First-principles data

Q: What does DD-r2SCANH with spin-orbit coupling give for HfSnO4 (P2/c)?
A: The theoretical VBM–CBM gap is 6.28 eV.

Task: estimate the hybrid DFT (HSE06) result for Nd2PbO (P4/nmm) (remark: 4f levels left out).
Answer: theoretical VBM–CBM gap 0.00 eV

Q: What does r2SCAN+U give for MgVO3 (Cmcm)?
A: The theoretical VBM–CBM gap is 2.53 eV.

Task: estimate the hybrid DFT (HSE06) result for ordered Sc0.5Al0.5N (Pna2_1).
Answer: theoretical VBM–CBM gap 4.32 eV

Q: What does hybrid DFT (HSE06) give for Li2PbO3 (C2/c)?
A: The theoretical VBM–CBM gap is 3.15 eV.

Task: estimate the hybrid DFT (HSE06) result for BaAu2GeSe4 (I222).
Answer: theoretical VBM–CBM gap 1.04 eV

Task: estimate the DD-RSH-CAM with spin-orbit coupling result for CdZn2Te3 (Cc).
Answer: theoretical VBM–CBM gap 2.08 eV

Q: What does hybrid DFT (HSE06) give for pyrite-type MgTe2 (Pa-3)?
A: The theoretical VBM–CBM gap is 1.81 eV.

Q: What does hybrid DFT (HSE06) give for barium monoferrite (BaFe2S4) (I4/m)?
A: The theoretical VBM–CBM gap is 2.36 eV.

Q: What does hybrid DFT (HSE06) give for Bi2Sn3Te2S4 (R-3m)?
A: The theoretical VBM–CBM gap is 0.26 eV.

Q: What does r2SCANh give for FeVMoO7 (P-1)?
A: The theoretical VBM–CBM gap is 3.28 eV.

Q: What does DD-RSH-CAM with spin-orbit coupling give for Y2SO6 (P2_12_12_1)?
A: The theoretical VBM–CBM gap is 7.08 eV.

Task: estimate the hybrid DFT (HSE06) result for Na2MgSiO4 (Pc).
Answer: theoretical VBM–CBM gap 5.64 eV

Task: estimate the TASK result for K2GeAs2 (Ibam).
Answer: theoretical VBM–CBM gap 1.81 eV

Task: estimate the hybrid DFT (HSE06) result for Mg5OS4 (I-4m2).
Answer: theoretical VBM–CBM gap 4.51 eV

Task: estimate the hybrid DFT (HSE06) result for ScSbS3 (Pnma).
Answer: theoretical VBM–CBM gap 2.20 eV